DFT results

r2SCAN+D3(BJ) run on Tl3AlGa2Se4Te2 (space group No. 8) finished: mass per unit volume = 6.253 g/cc, average nearest-neighbor distance = 2.554 Å, a-axis lattice constant = 17.04 Å, b = 4.042 Å, unit-cell edge length c = 12.53 Å, interaxial angle β in the conventional cell = 123.7 °
DFT-PBEsol run on Au4InSb3 (space group No. 8) finished: mass per unit volume = 12.17 g/cc, average nearest-neighbor distance = 2.790 Å, a-axis lattice constant = 8.305 Å, b = 7.752 Å, unit-cell edge length c = 5.989 Å, interaxial angle β in the conventional cell = 116.2 °
hybrid DFT (HSE06) run on Sr3MgC8 (space group Cm) finished: mass per unit volume = 2.994 g/cc, average nearest-neighbor distance = 1.692 Å, a-axis lattice constant = 15.26 Å, b = 3.950 Å, unit-cell edge length c = 7.402 Å, interaxial angle β in the conventional cell = 107.6 °
DFT (r2SCAN) run on Ti4C3O (space group Pm-3m) finished: mass per unit volume = 5.051 g/cc, average nearest-neighbor distance = 2.155 Å, a-axis lattice constant = 4.310 Å, average distance d_avg from C to the 6 nearest atoms = 2.155 Å, average distance d_avg from O to the 6 nearest atoms = 2.155 Å
DFT-PBEsol run on Sn4BiAsP (space group No. 11) finished: mass per unit volume = 7.269 g/cc, average nearest-neighbor distance = 2.827 Å, a-axis lattice constant = 7.075 Å, b = 4.109 Å, unit-cell edge length c = 12.64 Å, interaxial angle β in the conventional cell = 100.9 °
DFT (r2SCAN) run on Nb4NiPt (space group P4mm) finished: mass per unit volume = 10.57 g/cc, average nearest-neighbor distance = 2.712 Å, average distance d_avg from Pt to the 14 nearest atoms = 2.911 Å, average distance d_avg from Ni to the 14 nearest atoms = 2.891 Å
DFT-PBEsol run on SnGe2C2Si7 (space group Cm) finished: mass per unit volume = 3.864 g/cc, average nearest-neighbor distance = 2.121 Å, a-axis lattice constant = 13.76 Å, b = 3.603 Å, unit-cell edge length c = 8.749 Å, interaxial angle β in the conventional cell = 106.2 °
DFT (r2SCAN) run on CsRb3Ni2Bi4 (space group No. 38) finished: mass per unit volume = 6.036 g/cc, average nearest-neighbor distance = 2.995 Å, a-axis lattice constant = 6.612 Å, b = 7.706 Å, unit-cell edge length c = 14.50 Å, average distance d_avg from Cs to the 2 nearest atoms = 3.901 Å
DFT (r2SCAN) run on CdHgSSe (space group No. 8) finished: mass per unit volume = 6.399 g/cc, average nearest-neighbor distance = 2.582 Å, a-axis lattice constant = 7.391 Å, b = 12.80 Å, unit-cell edge length c = 7.406 Å, interaxial angle β in the conventional cell = 109.5 °
DFT (r2SCAN) run on Ga5AlPNAs4 (space group Cm) finished: mass per unit volume = 4.948 g/cc, average nearest-neighbor distance = 2.270 Å, a-axis lattice constant = 16.63 Å, b = 3.858 Å, unit-cell edge length c = 7.741 Å, interaxial angle β in the conventional cell = 103.3 °
DFT (r2SCAN) run on BaSrPdAg3Ga4 (space group No. 24) finished: mass per unit volume = 6.987 g/cc, average nearest-neighbor distance = 2.780 Å, a-axis lattice constant = 6.421 Å, b = 6.438 Å, unit-cell edge length c = 21.47 Å, average distance d_avg from Ba to the 18 nearest atoms = 3.578 Å
hybrid DFT (HSE06) run on HfSnO4 (space group No. 30) finished: mass per unit volume = 8.351 g/cc, average nearest-neighbor distance = 2.026 Å, a-axis lattice constant = 5.209 Å, b = 4.834 Å, unit-cell edge length c = 5.705 Å, average distance d_avg from Sn to the 6 nearest atoms = 2.070 Å
DFT-PBEsol run on Li2AlGaTe4 (space group I-4) finished: mass per unit volume = 4.377 g/cc, average nearest-neighbor distance = 2.651 Å, a-axis lattice constant = 6.331 Å, unit-cell edge length c = 11.76 Å, average distance d_avg from Ga to the 4 nearest atoms = 2.625 Å, average distance d_avg from Al to the 4 nearest atoms = 2.623 Å
DFT (r2SCAN) run on Sr2YScAg2S2Se4 (space group C2/m) finished: mass per unit volume = 5.243 g/cc, average nearest-neighbor distance = 2.668 Å, a-axis lattice constant = 13.56 Å, b = 4.110 Å, unit-cell edge length c = 10.28 Å, interaxial angle β in the conventional cell = 90.45 °
DFT (r2SCAN) run on SrCaPt2SiGe5 (space group No. 38) finished: mass per unit volume = 7.616 g/cc, average nearest-neighbor distance = 2.618 Å, a-axis lattice constant = 6.291 Å, b = 6.334 Å, unit-cell edge length c = 9.949 Å, average distance d_avg from Sr to the 18 nearest atoms = 3.415 Å
hybrid DFT (HSE06) run on La4Cs4SeS3Te4 (space group No. 160) finished: mass per unit volume = 4.810 g/cc, average nearest-neighbor distance = 3.197 Å, a-axis lattice constant = 9.084 Å, unit-cell edge length c = 25.69 Å, average distance d_avg from Se to the 3 nearest atoms = 3.057 Å, average distance d_avg from S to the 3 nearest atoms = 2.946 Å
DFT (r2SCAN) run on Ca2Pd5PtAl4 (space group No. 65) finished: mass per unit volume = 7.155 g/cc, average nearest-neighbor distance = 2.649 Å, a-axis lattice constant = 5.598 Å, b = 9.712 Å, unit-cell edge length c = 7.814 Å, average distance d_avg from Pt to the 8 nearest atoms = 2.667 Å
DFT (r2SCAN) run on Ni10PbSiAs2 (space group No. 139) finished: mass per unit volume = 9.271 g/cc, average nearest-neighbor distance = 2.393 Å, a-axis lattice constant = 5.332 Å, unit-cell edge length c = 12.25 Å, average distance d_avg from Pb to the 12 nearest atoms = 2.638 Å, average distance d_avg from Si to the 12 nearest atoms = 2.513 Å
DFT (r2SCAN) run on Lu5ScHf2N8 (space group No. 71) finished: mass per unit volume = 11.47 g/cc, average nearest-neighbor distance = 2.294 Å, a-axis lattice constant = 6.572 Å, b = 6.587 Å, unit-cell edge length c = 9.291 Å, average distance d_avg from Sc to the 6 nearest atoms = 2.367 Å
DFT (r2SCAN) run on Ag2Au7Cu (space group No. 6) finished: mass per unit volume = 16.27 g/cc, average nearest-neighbor distance = 2.776 Å, a-axis lattice constant = 7.118 Å, b = 2.909 Å, unit-cell edge length c = 8.373 Å, interaxial angle β in the conventional cell = 102.5 °
hybrid DFT (HSE06) run on In2Al2BAs2P3 (space group Cm) finished: mass per unit volume = 4.224 g/cc, average nearest-neighbor distance = 2.280 Å, a-axis lattice constant = 12.76 Å, b = 3.884 Å, unit-cell edge length c = 9.641 Å, interaxial angle β in the conventional cell = 117.9 °
hybrid DFT (HSE06) run on Zn3STe2 (space group No. 9) finished: mass per unit volume = 5.210 g/cc, average nearest-neighbor distance = 2.461 Å, a-axis lattice constant = 7.227 Å, b = 12.53 Å, unit-cell edge length c = 7.212 Å, interaxial angle β in the conventional cell = 109.3 °
DFT-PBEsol run on Y2CoInGa (space group No. 8) finished: mass per unit volume = 6.620 g/cc, average nearest-neighbor distance = 2.641 Å, a-axis lattice constant = 11.12 Å, b = 3.733 Å, unit-cell edge length c = 11.03 Å, interaxial angle β in the conventional cell = 112.5 °
hybrid DFT (HSE06) run on Ba5SrLu4O10Te2 (space group No. 107) finished: mass per unit volume = 7.061 g/cc, average nearest-neighbor distance = 2.462 Å, a-axis lattice constant = 6.167 Å, unit-cell edge length c = 23.37 Å, average distance d_avg from Sr to the 4 nearest atoms = 2.576 Å, average distance d_avg from Ba to the 4 nearest atoms = 2.865 Å